Calculated properties

## 4H-SiC, C–As complex (CSi–AsSi), 4H polytype, charge +1, C1 symmetry
HSE06 at r²SCAN's lattice results
remark: the defect has a further local mode, which wasn't calculated
interatomic distance d_C–C from the defect C, averaged over 4 adjacent C atoms: 1.664 Å